Calculated properties

When the removal of one surface atom as H2O(g) on hydroxylated anatase TiO2(001) with 4.7 terminal OH/nm² after adsorption of 0.8 HCl/nm² (surface area of 1.28 nm² per cell) is calculated with r2SCAN+rVV10 (remark: not checked against measurements; a rebuilt layer, which a real surface needn't reach; an upper bound), the E_rem, lowest value among the sites found, any ligands sourced from the surface is 0.97 eV. When the removal of one surface atom as SiBr2(g) on Si(111), with one H on each top Si atom, after replacing 5.2 H per nm² by Br (1.15 nm² cell) is calculated with rev-vdW-DF2//r2SCAN+rVV10 (remark: not checked against measurements; an upper bound), the E_rem, lowest value among the sites found, any ligands sourced from the surface is 5.32 eV. When the removal of one surface atom as NH3(g) on GaN(0001), with OH on three in four of the top Ga atoms and H2O on the rest, after adsorbing 1.0 HCl per nm² (1.05 nm² cell) is calculated with r2SCAN+rVV10 (remark: not checked against measurements; an upper bound; the polar slab has an unscreened field; the starting surface has a lower form), the E_rem, lowest value among the sites found, any ligands sourced from the surface is 1.35 eV. When the removal of one surface atom as ZnCl2(g) on restructured a-InGaZnO4 with OH groups after adsorption of 5.2 HCl molecules per nm² (surface area of 1.16 nm² per cell) is calculated with HSE06//r2SCAN+rVV10 (remark: not checked against measurements; a rebuilt layer, which a real surface needn't reach; an upper bound; one patch of a glass that a learned potential made), the E_rem, lowest value among the sites found, any ligands sourced from the surface is 1.97 eV.